Calculated properties

The initial uptake of Ge2H6 with no inhibitor on bare Si(100), with buckled dimers (p(2×2)) versus methylated amorphous SiO2 (a model of SiOCH), with 2.8 Si-CH3 and 1.4 OH per nm² (p_precursor = 10 Pa) was studied in transition-state theory on optB88-vdW//r2SCAN+rVV10 (no better than guessing on published processes) (remark: r2SCAN+rVV10 missed its lab check on sticking probabilities; first steps on ideal surfaces, not a film's selectivity; one patch of a glass that a learned potential made; the slab may have a lower form; this approach missed its lab check on selectivity), where its log10 S at 400 °C (S being the uptake rate on bare Si divided by that on SiOCH) equals 13.6 and its log10 S at 500 °C (S being the uptake rate on bare Si divided by that on SiOCH) equals 11.8.